Ca₂GeAl (space group #63) by r2SCAN -> theoretical band gap 0.00 eV
Ir₃Co₃Sc₂B₄ (space group #65) by GAM -> volume 11.5 Å³/atom
AgSb₃S₆ (space group #12) by HISS -> lowest optical phonon at the zone centre (negative if imaginary) 21.77 cm⁻¹
YSc4InN6 (space group P3m1) by PBEsol -> theoretical band gap 0.33 eV